Compound	Symmetry	Case	Functional	V/N [Å³ per atom]
Sr2AlTaO6	P4/mmm	P4/mmm order with 33% unlike pairs	r2SCAN meta-GGA	12
BaTeSe2	P4mm	-	BEEF-vdW	33
C<sub>4</sub>H<sub>12</sub>F<sub>4</sub>O<sub>2</sub>S<sub>2</sub>Ge<sub>2</sub>	P-1, No. 2	at 4.5 GPa	r2SCAN+rVV10	9
LiZr<sub>3</sub>C<sub>2</sub>	P6<sub>3</sub>/mmc, No. 194	-	r2SCAN meta-GGA	17